DFT results

TaNb3B2C2 [Cm] was studied in WC (remark: doubtful: it includes the strain energy of another functional's geometry), where its energy of mixing ΔE_mix (reference states: TaNb3B4 and TaNb3C4, both in space group Cm) equals 350.4 meV atom⁻¹.